Simulation summary

Ti2ReSi (Ama2), (100) surface; GGA-PBEsol; γ_surf 2.41 J m-2
Nb19Ge5 (P2/m), (023) surface; r²SCAN; γ_surf 2.15 J m-2